First-principles data

PBEsol predicts that an isolated Mo adatom on F-terminated TiN(111) (a full F monolayer in place of the next N layer) (no reaction with the surface) (remark: the same calculation in r2SCAN+rVV10 missed its lab check; rests on an intact structure that is metastable against reacting with the surface; an idealized termination) has a binding energy against the free atom (positive if bound) of 0.05 eV. PBEsol predicts that a single Ir adatom on α-cristobalite SiO2(101) with 4.9 single silanols per nm² (no reaction with the surface) (remark: the same calculation in r2SCAN+rVV10 missed its lab check; may include a change of the surface itself; rests on an intact structure that is metastable against reacting with the surface) has a binding energy against the free atom (positive if bound) of 2.11 eV. r2SCAN+rVV10 gives a single Ti adatom on Si(111), with one CH3 on each top Si atom (no reaction with the surface) (remark: this method missed its lab check; an atom lies within the surface) a binding energy against the free atom (positive if bound) of 2.19 eV.